Computed values

## Cd3S2Te [P3m1], under -3% of biaxial strain in the (0001) plane (on the ordered crystal's own axes)
DFT-LDA results
unit-cell parameter a: 4.100 Å
unit-cell parameter c: 10.71 Å